{"formula": "Sc₄PSe₂S", "sg": "P2/m", "case": "tellurium substituting for sulfur (TeS), 1 out of 4", "xc": "r2SCAN+SOC", "N(E) within ~0.4 eV of E_F [states/eV per atom]": 0.467}
{"formula": "K2S2O5", "sg": "P21/m", "case": "(010) surface, 9.2 Å film", "xc": "r2SCAN+rVV10", "VBM depth below vacuum [eV]": 5.89}
{"formula": "SnCd₂HgSe₄", "sg": "I-4", "xc": "SCAN", "remark": "doubtful: it includes the strain energy of another functional's geometry", "formation energy from the elements [eV atom⁻¹]": -0.39}
{"formula": "CaCd₃O₄", "sg": "P4/mmm", "case": "neutral missing calcium atom (VCa), supercell size: 32 atoms", "xc": "r²SCAN", "N(E) within ~0.4 eV of E_F [states/eV per atom]": 0.580}
{"formula": "LiNbIrAl", "sg": "F-43m", "xc": "HSE06", "computed VBM–CBM gap [eV]": 0.64}
{"formula": "Zr3Ga3Al", "case": "(100) film, about 10 Å thick (on the ordered crystal's own axes), with Cd for the outermost Al", "xc": "LDA", "N(E) within ~0.2 eV of E_F [states/eV per atom]": 0.654}
{"formula": "CaZn2GaAl", "sg": "I-4m2", "case": "Mg substituting for Zn, 1 in 10", "xc": "MACE-MPA-0 (machine-learned potential)", "ΔE_sub [eV]": 0.70}
{"formula": "La₃ZnIn₂", "sg": "P-3m1", "xc": "LDA", "N(E) within ~0.4 eV of E_F [states/eV per atom]": 0.876}
{"formula": "SrAg3Al2", "sg": "P6/mmm", "xc": "HSE06", "bulk modulus B [GPa]": 66}
{"formula": "weberite Na₂NiGaF₇", "case": "cadmium substituting for sodium (CdNa) (site 1 of 2), 1 out of 8", "xc": "r²SCAN", "remark": "not the ground state", "lattice parameter along the a axis [Å]": 7.182, "lattice parameter b [Å]": 10.18, "lattice parameter c [Å]": 7.484, "⟨d_NN⟩ (dopant site, 8-fold coordination) [Å]": 2.624, "relative change in volume per atom [%]": 2.002}
{"formula": "IrAl₆Si₂", "sg": "P31m", "case": "silver substituting for iridium (AgIr), 1 out of 6", "xc": "PBEsol", "remark": "doubtful", "N(E) within ~0.4 eV of E_F [states/eV per atom]": 0.281}
{"formula": "CaAu2In2", "sg": "P-1", "case": "Tl substituting for In (5-fold site), 1 in 12", "xc": "r²SCAN", "ΔE_sub [eV]": 0.57}